DFT results

With PBEsol on HSE06 geometries, we obtain for N on B's site in BN (space group F-43m) (charge +1, spin 1/2, about C3v symmetry, nucleus: B with 4 N at 1.54 to 1.63 Å, 3.12 Å from the atom with the most spin, mean of 6 alike) an isotropic ¹¹B hyperfine coupling constant of 0.93 MHz, an A$_{dip}$(¹¹B) (A∥ = A$_{iso}$ + 2A_dip) of 0.83 MHz, a ¹¹B nuclear quadrupole coupling eQV_zz/h of 0.94 MHz and a net spin within the atom's Voronoi cell of 0.002 electrons.
With PBEsol on HSE06 geometries, we obtain for B on Al's site next to Y on Al's site in wurtzite AlN (space group P63mc) (charge -1, spin 1/2, about Cs symmetry, nucleus: B with 3 N at 1.52 to 1.59 Å and 2 Al at 2.38 to 2.39 Å, part of the defect and with the most spin) an isotropic ¹¹B hyperfine coupling constant of 66.6 MHz, an A$_{dip}$(¹¹B) (A∥ = A$_{iso}$ + 2A_dip) of 26.9 MHz, a ¹¹B nuclear quadrupole coupling eQV_zz/h of -0.44 MHz and a net spin within the atom's Voronoi cell of 0.372 electrons.